Computed values

With SevenNet-0 (machine-learned potential), we obtain for HfZr₂N₃ (I4/mmm) (+0.8% [001] uniaxial strain) an atomic volume of 12.1 Å³/atom.
With GGA-PBE, we obtain for MnPdNi₂ (I4/mmm) an atomic volume of 12.7 Å³/atom.